Computed values

- cubic CaGdPt₄ in F4̄3m, cubic: r2SCAN meta-GGA (remark: the magnetic order is undecided) maximum local magnetic moment 7.08 μB, saturation magnetisation μ_0M_s 0.75 T, magnitude of the spin polarization at the Fermi level 17 %, min(E_non-FM) − EFM -1 meV per magnetic atom
- BaMn2O4 in P21/m: r2SCAN meta-GGA maximum local magnetic moment 3.24 μB, saturation magnetisation μ_0M_s 0.00 T, min(E_non-FM) − EFM -105 meV per magnetic atom
- orthorhombic Bi₂Fe₂Ga₂O₉ in Pbam, orthorhombic: r²SCAN+U maximum local magnetic moment 3.98 μB, saturation magnetisation μ_0M_s 0.00 T, min(E_non-FM) − EFM -14 meV per magnetic atom
- rhombohedral SrV₄S₈ in R3m, rhombohedral: r2SCAN meta-GGA maximum local magnetic moment 1.60 μB, saturation magnetisation μ_0M_s 0.27 T, min(E_non-FM) − EFM 25 meV per magnetic atom